At the r2SCAN ΔSCF level, an O atom (of a hydroxyl; neighbours Ga at 1.89 Å (which has 4 O), In at 2.25 Å (6 O); H at 0.984 Å; 0.98 Å from the defect) at interstitial H (charge -1; as a hydroxyl; nearest metals Ga at 2.5 Å, In at 2.7 Å, In at 2.9 Å, In at 2.9 Å and Zn at 3.0 Å) in a-InGaZnO₄ (remark: a learned potential made the glass; it may ionize in a larger cell; metals trap two of the electrons, and in HSE06 such forms are almost never as stable as charge +1; includes a lasting rearrangement of the glass; without the cell's charged background, about 0.2 eV higher per unit of positive charge) shows a core-level O 1s binding-energy shift (relative to its element's mean in the defect-free film) of 1.11 eV.